Calculations on the reaction CoCp(CO)2* → CoCp(CO)* + CO* on Si-terminated CoSi2(111) precovered with 8.1 Cl per nm² (1.49 nm² cell) with r²SCAN+rVV10//rev-vdW-DF2 (remark: the same calculation in rev-vdW-DF2 missed its lab check on clean surfaces' barriers; the surface itself rearranges) yield an activation barrier from the adsorbed reactant of 1.21 eV and an energy of the transition state relative to the gas-phase reactant of 0.67 eV.
Calculations on the reaction Mo(CH2CHCH2)Cp(CO)2* → Mo(CH2CHCH2)Cp(CO)* + CO* on Mo(111) with rev-vdW-DF2 (remark: this method missed its lab check) yield an activation barrier from the adsorbed reactant of 0.49 eV and an energy of the transition state relative to the gas-phase reactant of -4.40 eV.
Calculations on the reaction CCC* → C2* + C* on Al-terminated D023-ZrAl3(110) with r²SCAN+rVV10//rev-vdW-DF2 (remark: the same calculation in rev-vdW-DF2 missed its lab check; the surface itself rearranges) yield an activation barrier from the adsorbed reactant of 2.41 eV.
Calculations on the reaction Ru(chd)(CO)3* → Ru(CO)3* + chd* on Al-terminated RuAl(100) precovered with 16.1 H per nm² (1.61 nm² cell, chd: 1,3-cyclohexadiene) with optB88-vdW//rev-vdW-DF2 (remark: the same calculation in rev-vdW-DF2 missed its lab check on clean surfaces' barriers; a lower path may have been missed; only an estimate, as no saddle converged) yield an activation barrier from the adsorbed reactant of 1.17 eV and an energy of the transition state relative to the gas-phase reactant of -1.08 eV.
Calculations on *CH₃CHCH₂ → *CH₃CHCH + *H on the Si/Ti-terminated Ti₅Si₃(0001) facet with rev-vdW-DF2 (remark: this method missed its lab check; the program warned about an electronic state) yield an activation barrier from the adsorbed reactant of 0.65 eV and an energy of the transition state relative to the gas-phase reactant of -1.21 eV.
With r²SCAN+rVV10//rev-vdW-DF2, we obtain for TaF₅* → TaF₄* + F* on Ta-precovered, Al-terminated Al₃Ta(110) (17.9 Ta/nm²) (slab area 1.4 × 10⁻¹⁴ cm² per cell) (remark: the same calculation in rev-vdW-DF2 missed its lab check on clean surfaces' barriers; an adsorbed state may be short-lived; it may split as it lands) an activation barrier from the adsorbed reactant of 0.24 eV.
Calculations on the reaction Rh(C2H4)2(acac)* → Rh(C2H4)2* + acac* on Rh(111) precovered with 10.2 H per nm² (1.57 nm² cell, acac: acetylacetonate) with r²SCAN+rVV10//rev-vdW-DF2 (remark: the same calculation in rev-vdW-DF2 missed its lab check on clean surfaces' barriers; the slab's lower magnetic state isn't used) yield an activation barrier from the adsorbed reactant of 0.59 eV and an energy of the transition state less that on the clean surface, both relative to the gas of 0.40 eV.
Calculations on the reaction AlH(CH3)2* → Al(CH3)2* + H* on Al-terminated γ-TiAl(110) precovered with 8.8 Cl per nm² (slab area 1.37 × 10⁻¹⁴ cm² per cell) with RPBE//rev-vdW-DF2 (remark: the surface itself rearranges; the layer rearranges into a lower form than its reference; it may split as it lands; the layer has a lower arrangement that the search missed; counts from the reactant's rearranged layer; the top may be too high, as its layer is in a higher form than the reactant's; the search may have missed a lower arrangement of the layer; may include a further rebuilding of the surface; the layer is metastable) yield an activation barrier from the adsorbed reactant of 0.57 eV.
Calculations on the surface reaction NiCl₂(ads) → NiCl(ads) + Cl(ads) on Ni/Si-terminated NiSi(111) initially covered with 2.6 H adatoms per nm² (slab area 1.16 × 10⁻¹⁴ cm² per cell) with r²SCAN+rVV10//rev-vdW-DF2 (remark: the same calculation in rev-vdW-DF2 missed its lab check on clean surfaces' barriers; the layer rearranges into a higher form than its reference, and a lower one may exist; it may split as it lands) yield an activation barrier from the adsorbed reactant of 0.63 eV.
With RPBE//rev-vdW-DF2, we obtain for the reaction SiH3Cl* → SiH2Cl* + H* on Si-terminated tetragonal MoSi2(112) precovered with 3.6 (Cp) per nm² (slab area 1.65 × 10⁻¹⁴ cm² per cell) (remark: the layer rearranges into a higher form than its reference, and a lower one may exist; the search may have missed a lower arrangement of the layer; the reactant is unbound in this method, so this means little) an activation barrier from the adsorbed reactant of 1.38 eV.
Calculations on the elementary step N₂H₄* → NH₂NH* + H* on CH₂CHCH₂-covered Ir(211) with 1.8 preadsorbed CH₂CHCH₂ per nm² (slab area 1.09 × 10⁻¹⁴ cm² per cell) with rev-vdW-DF2 (remark: this method missed its lab check on clean surfaces' barriers) yield an activation barrier from the adsorbed reactant of 0.55 eV, a reverse activation barrier from the separately adsorbed products of 1.26 eV and an energy of the transition state less that on the clean surface, both relative to the gas of 0.39 eV.
With rev-vdW-DF2, we obtain for adsorbed AlH₂Cl → adsorbed AlH₂ + adsorbed Cl on η2-CuAl(001) with Al/Cu termination, lattice axes labelled so that b < c < a (remark: this method missed its lab check) an activation barrier from the adsorbed reactant of 0.25 eV and an energy of the transition state relative to the gas-phase reactant of -1.85 eV.